{"formula": "calcium pyroniobate", "sg": "Fd3̄m, cubic", "xc": "HSE", "calculated band gap [eV]": 2.93, "measured": "Ca2Nb2O7 (phase not stated): band gap = 4.3 eV (powder)"}
{"formula": "Cd₂CuGaTe₄", "sg": "I4̄2m, tetragonal", "xc": "r2SCAN+rVV10", "lattice thermal conductivity along a at 300 K by the Boltzmann equation in r2SCAN [W/(m K)]": 4.53, "lattice thermal conductivity along b at 300 K by the Boltzmann equation in r2SCAN [W/(m K)]": 4.53, "lattice thermal conductivity along c at 300 K by the Boltzmann equation in r2SCAN [W/(m K)]": 3.80, "free path beyond which half of the heat is carried at 300 K by the Boltzmann equation in r2SCAN [nm]": 94.3, "mean lattice thermal conductivity with one isotope of each element at 300 K by the Boltzmann equation in r2SCAN [W/(m K)]": 4.34, "share of the heat-carrying phonons' scattering that is by four-phonon collisions at 300 K by the Boltzmann equation in r2SCAN [%]": 19.0}
{"formula": "Ag₃Al₄", "sg": "R3̄m, rhombohedral", "xc": "r²SCAN", "density [g/cm³]": 6.22, "energy above competing phases [meV/atom]": 14, "cohesive energy [eV/atom]": 3.30, "states at Fermi level [per eV per atom]": 0.29}
{"formula": "copper zinc tin sulfide", "sg": "I4̄2m, tetragonal", "xc": "r²SCAN", "lattice thermal conductivity in its best direction at 300 K by the Boltzmann equation in r2SCAN [W/(m K)]": 10.09, "rise in the lattice thermal conductivity in r2SCAN at 300 K with one isotope of each element [%]": 1.25}
{"formula": "NaNbN2", "sg": "R-3m", "xc": "r²SCAN", "magnetic moment [μB/atom]": 0.00}
{"formula": "AgAs₂Ga₃Se₂", "sg": "P4̄m2, tetragonal", "xc": "r2SCAN+rVV10", "lattice thermal conductivity along a at 300 K by the Boltzmann equation in r2SCAN [W/(m K)]": 3.01, "lattice thermal conductivity along b at 300 K by the Boltzmann equation in r2SCAN [W/(m K)]": 3.01, "lattice thermal conductivity along c at 300 K by the Boltzmann equation in r2SCAN [W/(m K)]": 0.85, "free path beyond which half of the heat is carried at 300 K by the Boltzmann equation in r2SCAN [nm]": 11.9, "mean lattice thermal conductivity with one isotope of each element at 300 K by the Boltzmann equation in r2SCAN [W/(m K)]": 2.31, "share of the heat-carrying phonons' scattering that is by four-phonon collisions at 300 K by the Boltzmann equation in r2SCAN [%]": 22.0}
{"formula": "AlPtY", "sg": "Pnma, orthorhombic", "xc": "r2SCAN, intrinsic part, bands filled at 300 K", "spin Hall conductivity in r2SCAN with the spin along its own flow [ħ/e S/cm]": 176, "spin Hall conductivity in r2SCAN [ħ/e S/cm]": 292}
{"formula": "Mg₃S₂Se", "sg": "Cc, monoclinic", "xc": "phonons at Γ and the response to a field (r2SCAN)", "static permittivity, as AMSET was given it": 6.4, "polar phonon's effective energy [meV]": 50}
{"formula": "Ag₃CsSe₂", "sg": "C2/m, monoclinic", "xc": "r2SCAN+rVV10", "shear modulus [GPa]": 15, "Young's modulus [GPa]": 38}
{"formula": "Ba5In4Sb6", "sg": "Pmmn", "xc": "r2SCAN+rVV10", "remark": "without LO-TO splitting", "highest zone-center phonon [cm-1]": 184}
{"formula": "Ga4Se3S", "sg": "P63mc", "xc": "G₀W₀@r2SCAN (with r2SCAN's spin-orbit coupling added)", "calculated least direct gap by G0W0 with spin-orbit coupling [eV]": 2.36, "calculated excess of the least direct gap over the band gap by G0W0 with spin-orbit coupling [eV]": 0.00}
{"formula": "Ba₃Te₇Th", "sg": "Imm2, orthorhombic", "xc": "r2SCAN+rVV10", "magnetic moment [μB/atom]": 0.00}
{"formula": "BiTe2", "sg": "C2/m", "xc": "r2SCAN+rVV10", "density [g/cm³]": 7.40, "energy above competing phases [meV/atom]": 51, "cohesive energy [eV/atom]": 2.69}
{"formula": "C₃NTaZr₃", "sg": "R3m, rhombohedral", "xc": "r²SCAN", "magnetic moment [μB/atom]": 0.00}
{"formula": "C₂NbZr₂", "sg": "C2/m, monoclinic", "case": "(201̄) facet", "xc": "r²SCAN", "work function [eV]": 3.35}
{"formula": "CdInSbSe", "sg": "R3m, rhombohedral", "xc": "HSE06+D3", "calculated band gap [eV]": 0.52}
{"formula": "InZr2S4", "sg": "P2/m", "xc": "r2SCAN, for the best-conducting or the mean polarisation", "energy of the lowest plasmon for the best-conducting or the mean polarisation [eV]": 1.14}
{"formula": "ClSTi", "sg": "Pmmn, orthorhombic", "case": "(001) facet", "xc": "r2SCAN+rVV10", "surface energy [J/m2]": 0.15}
{"formula": "Nb₅W₄", "sg": "I4/mmm, tetragonal", "xc": "r²SCAN", "ratio of the second-greatest to the greatest of the three principal plasma energies": 0.81, "share of sunlight that a flat surface absorbs [%]": 33, "transmittance of daylight through a film 10 nm thick [%]": 19, "plasmonic quality −ε1/ε2 at 633 nm": 0.10, "reflectance at 633 nm [%]": 59, "contrast of the reflectance between polarisations at 633 nm [points]": 0}
{"formula": "BaO₆SnTe", "sg": "P312, trigonal", "xc": "BSE on r2SCAN", "linear dichroism of the O K edge [Mb]": 1.16, "depth of the O K edge's first peak under the conduction band by the Bethe-Salpeter equation [eV]": 1.6}
{"formula": "monocalcium silicate", "sg": "Pbca, orthorhombic", "xc": "HSE06 with spin-orbit coupling", "excess of the least direct gap over the band gap by HSE06 with spin-orbit coupling [eV]": 0.00, "narrowing of HSE06's band gap by spin-orbit coupling [eV]": 0.00}
{"formula": "MnNiSi", "sg": "Pnma", "xc": "r²SCAN", "magnetic moment [μB/atom]": 1.02, "measured": "saturation moment per atom = 0.837 μB (orthorhombic Co2P type, powder, Faraday method)"}
{"formula": "Mg₃SSe₂", "sg": "Cc, monoclinic", "xc": "r²SCAN", "lattice thermal conductivity in its best direction at 300 K by the Boltzmann equation in r2SCAN [W/(m K)]": 14.16}
{"formula": "Cr₄CuInTe₈", "sg": "F4̄3m, cubic", "xc": "r²SCAN", "calculated band gap [eV]": 0.00}
{"formula": "NaSrCu", "sg": "Cmcm", "xc": "r2SCAN, quasi-harmonic to first order", "mean linear thermal expansion at 300 K by r2SCAN [10⁻⁶/K]": 29.5, "thermal expansion along a at 300 K by r2SCAN [10⁻⁶/K]": 12.5, "thermal expansion along b at 300 K by r2SCAN [10⁻⁶/K]": 61.9, "thermal expansion along c at 300 K by r2SCAN [10⁻⁶/K]": 14.0}
{"formula": "AlC₂Ti₄", "sg": "Cmcm, orthorhombic", "xc": "r²SCAN", "share of the positive part of the expansion at 300 K that modes with a negative Grüneisen parameter cancel, by r2SCAN [%]": 0.00, "mean linear thermal expansion at 300 K in the full quasi-harmonic approximation by r2SCAN [10⁻⁶/K]": 6.7}
{"formula": "rock-salt magnesium selenide", "sg": "Fm3̄m, cubic", "xc": "HSE06+D3", "volume [Å³/atom]": 19.4}
{"formula": "As₂S₄Sr", "sg": "P1, triclinic", "xc": "HSE", "least vertical distance from the electrons' band to the next, near its edge, in HSE06, up to 5 eV [eV]": 0.50, "mean mass of the heavier carrier in HSE06 [mₑ]": 1.605}
{"formula": "AlN₃SiSr", "sg": "P2₁, monoclinic", "xc": "r²SCAN", "formation energy [eV/atom]": -1.47}
{"formula": "La3MoO7", "sg": "Pmn21", "xc": "r2SCAN+U with the gap of HSE06, with independent particles", "film's extinction coefficient k at 365 nm": 0.03, "film's refractive index n at 365 nm": 2.51}
{"formula": "I₅In₃Sn", "sg": "P2₁2₁2₁, orthorhombic", "case": "(112) facet", "xc": "r2SCAN+rVV10", "remark": "perhaps lowered by a distortion", "surface energy [J/m2]": 0.25}
{"formula": "IrSbSe₄", "sg": "C2/m, monoclinic", "xc": "r2SCAN+rVV10", "density [g/cm³]": 7.30, "energy above competing phases [meV/atom]": -20, "cohesive energy [eV/atom]": 3.89}